First-principles data

According to ωB97M-V//ωB97X-D3(BJ), NSi2H6⁻ formation from GaCl2(NSi2H6) by gas-phase DEA with loss of neutral GaCl2 (remark: not checked against measurements) has a thermochemical threshold at 0 K of 0.92 eV.

At the DFT-PBEsol level, Co substituting for Cu at the (211) twin boundary in θ-CuAl2 (one solute atom per 0.74 nm²) (remark: not checked against measurements) shows a change in Griffith work of interfacial separation per solute atom (Rice-Wang, negative if embrittling), solute at the energetically preferred site on either fracture surface of 0.04 eV.

At the scalar-relativistic MP2 level, an isolated neutral Mo–Tl atom pair (lowest state found, impact parameter b = 0, vs. Ecm) (remark: not checked against measurements; lacks spin-orbit coupling, which matters here) shows a r_min at 1 eV of 2.266 Å, a r_min at 3 eV of 2.087 Å, a r_min at 10 eV of 1.830 Å, a r_min at 30 eV of 1.557 Å and a r_min at 100 eV of 1.248 Å.

At the DFT-r2SCAN level, a Mg_Al-C_Al pair in alpha-Al2O3 (charge 0, C1 symmetry, local vibrational mode: the highest of 3, mainly a stretch of O-C) (remark: its lab check passed, but had no case like this) shows a harmonic frequency of 1475 cm-1, a harmonic wavenumber ν̃ with the defect's carbon-12 atom replaced by carbon-13 of 1432 cm-1 and a harmonic vibrational frequency with ¹⁸O substituted for ¹⁶O at an O site 1.27 Å from the defect C atom of 1460 cm-1.

According to DFT (LDA), P21/c HfO2 with 3.12% of the cations replaced by Sc and 3.12% by Ta (zero stress, one Hf30ScTaO64 special quasirandom structure (SQS)) (remark: not checked against measurements) has an orientationally averaged ε∞ of 5.02.

At the PBEsol on rescaled r²SCAN cells level, am-Cu50Zr50 (spin polarization not included) (remark: not checked against measurements; a learned potential made the glass) shows a mass per unit volume of 7.59 g/cm³.

According to optB88-vdW//PBE0-D3(BJ), the gas-phase reaction Rh(CH2CHCH2)3 → Rh(CH2CHCH2) + CH2CHCH2CH2CHCH2 (remark: not checked against measurements) has a ΔH_rxn at 298 K of 230.2 kJ mol⁻¹.

According to DFT-HSE06, a Gd_Ti center in anatase TiO2 (remark: this charge state isn't settled) has a minimum Gd–O interatomic distance in charge state +3 of 2.06 Å, a Gd off-site displacement, q = +3 of 0.65 Å, a minimum Gd–O interatomic distance in charge state +2 of 2.12 Å, a Gd off-site displacement, q = +2 of 0.15 Å, a minimum Gd–O interatomic distance in charge state +1 of 2.14 Å and a Gd off-site displacement, q = +1 of 0.16 Å.

At the r²SCAN+rVV10 level, GaCl3 on clean Ru(0001) (undissociated, 0.99 molecules/nm²) (remark: at best metastable, as a reacted form is lower in r2SCAN+rVV10) shows a closest bonding distance of adsorbate Cl to surface Ru of 2.62 Å, a closest bonding distance of adsorbate Ga to surface Ru of 2.54 Å and a largest Δd(Ga-Cl) on adsorption of 0.154 Å.

According to DD-PBE0 on r²SCAN geometries, interstitially incorporated In in H-containing amorphous SiBCN (8% H) (cell average, taking the minimum-energy configuration from each cell) (remark: not checked against measurements; the glass is a bond-switching model; the guest binds to a flaw of the glass in some cells; a charge between them is left out, as it didn't stay on the guest) has a trap level Et − Ev (+/3+) of 1.25 eV.

According to ωB97M-V//ωB97X-D3(BJ), gaseous InMe2(OH) (name: hydroxodimethylindium) has an In-centred 5p character of the orbital holding the additional electron in the structurally relaxed anion of 41 %, an In-centred 5s character of the orbital holding the additional electron in the structurally relaxed anion of 23 %, a C-centred 2p character of the orbital holding the additional electron in the structurally relaxed anion of 10 %, an O-centred 2p character of the orbital holding the additional electron in the structurally relaxed anion of 6 %, a H-centred 1s character of the orbital holding the additional electron in the structurally relaxed anion of 5 % and a fraction of the excess-electron orbital not spanned by the occupied free-atom shells at the anion equilibrium geometry of 11 %.

At the harmonic transition-state theory on r²SCAN+rVV10//rev-vdW-DF2 level, the reaction MoO(OH)I2* → MoO2I2* + H* on Mo(321) (remark: the same calculation in rev-vdW-DF2 missed its lab check on barriers; the barrier may be far too high, as the path may not begin at the reactant's lowest pose) shows a log10(k_rev/s⁻¹) at 300 °C, per site at unit coverages of -0.7.